interstitial O at the coincidence interface of tetragonal MoSi2(110) with bcc Ta(110) (most favourable solute site, one atom per 1.06 nm² of interface, 3:7 surface-cell matching, twisted by 24.7°, Ta lattice strained 1.4% and -3.1%) was studied in r2SCAN (remark: an idealized interface, with no sites tried inside the Ta), where its shortest O-Ta distance from the solute equals 2.01 Å, its Bader charge of the O solute equals -1.38 e and its Voronoi volume of the O solute equals 10.8 Å³.

O at the coincidence interface of Cu(111) with Ta-terminated rock-salt TaN(111) (most stable site, one solute atom per 0.72 nm², matched at 13:9 surface cells, rotated by 13.9°, TaN strained by -2.3% and -2.3%) was studied in r2SCAN (remark: an idealized interface, with no sites tried inside the TaN; the partner has distorted), where its shortest O-Ta distance from the solute equals 2.05 Å, its shortest O-Cu distance from the solute equals 2.05 Å, its shortest O-N distance from the solute equals 2.56 Å, its Bader charge of the O solute equals -1.29 e and its Voronoi volume of the O solute equals 10.1 Å³.